Computed values

Hf3Zn2(110) slab [P4/mmm], 6.8 Å film by r2SCAN+SOC → work function 4.22 eV